GGA-PBE run on PbAl2HfO6 (No. 164) (remark: doubtful) finished: calculated band gap = 1.3 eV
PBE+D3(BJ) run on CdHg3I8 (No. 111), neutral V(I) (next to 2 Hg), supercell size: 24 atoms finished: mean outward shift of the defect site's first shell of neighbours = 0.536 Å, largest shift of a host atom = 0.544 Å
LDA run on orthorhombic PtGe(001) slab, d_slab = 12.1 Å finished: work function = 4.8 eV
LDA run on Sn2S3Se (No. 1) finished: calculated widest gap near the Fermi level = 0.504 eV, calculated gap between filled and empty levels = 0.504 eV